First-principles data

Compound	Space group	System	Theory	Result
ThAl3	P63/mmc	neutral C interstitial, 24-atom cell	r²SCAN	density of states within about 0.4 eV of the Fermi energy 0.430 states/eV per atom
CoFe	P2₁/m, monoclinic	(010) surface, 10.0 Å film	GGA-PBE	surface energy per unit area 2.3 J/m2